We ran r2SCAN+rVV10 on Co7Nb6 mu phase and found that its mean ε2 of the transitions between bands from 800 to 2500 nm is 74.7, its mean absorption of a small sphere in water from 700 to 1350 nm is 3.2 μm² per μm³ and its mean absorption of a small sphere in water from 400 to 700 nm is 10.1 μm² per μm³.